First-principles data

| Formula | Symmetry | Case | Theory | Remark | Result |
|---|---|---|---|---|---|
| V2RuNi2Si4 | P3m1 | - | SCAN+rVV10 | - | enthalpy of formation -0.2 eV per atom |
| magnesium hafnium nitride (MgHfN₂) | P3m1, trigonal | - | LDA | - | compression modulus 190 GPa |
| Al-Mo compound Al₂Mo₅ | R3̄m, rhombohedral | - | MS0 | - | volume 15 Å³ per atom |
| chromium titanium tungsten nitride (Cr₂TiW₂N₅) | P3m1, trigonal | +2% isotropic strain within the (0001) plane | PBEsol | doubtful | maximum local spin moment 1.121 Bohr magnetons |
| iron thallium nitride (Fe₇TlN₂) | P4/mmm, tetragonal | - | PBEsol+DMFT | - | highest long-lived on-site d-electron moment in the paramagnetic (PM) phase 2.521 Bohr magnetons; largest instantaneous d-shell magnetic moment 2.777 Bohr magnetons |
| FeOI | P2/c | - | r2SCAN+rVV10 | - | maximum local spin moment 3.868 Bohr magnetons |
| Mg2YSbO6 | R3 | - | LAK | doubtful | harmonic mean of the directional hole effective masses 3.960 mₑ |
| Pb₄SSe₂Te | F222, orthorhombic | +3% biaxial strain in (110), no Poisson relaxation | HSE06 | - | computed Eg^dir 0.691 eV; strain energy Es 18.81 meV per atom; average in-plane stress (tensile positive) 3.035 GPa |
| vanadium nickel germanide (VNi₆Ge₆) | P6/mmm, hexagonal | same cell size and shape as HfNi₆Ge₆ | PBEsol | - | second-order elastic constant C13 94.49 GPa; second-order elastic constant C33 329.9 GPa; second-order elastic constant C44 68.98 GPa; maximum local spin moment 1.544 Bohr magnetons; ν_VRH 0.295; polycrystalline longitudinal sound velocity 5.408 km s⁻¹ |
| Zr₄CN₃ | Cmmm, orthorhombic | - | revTPSS | doubtful: it includes the strain energy of another functional's geometry | enthalpy of formation -1.7 eV per atom |
| AgAlGeSe₄ | I4̄, tetragonal | - | LDA | - | frequency of the lowest Γ-point optical mode (negative values denote imaginary frequencies) 52.95 cm^-1 |
| cobalt indium titanium oxide (CoIn₂TiO₆) | R3, rhombohedral | - | OFR2 | - | computed E_gap 0.9 eV |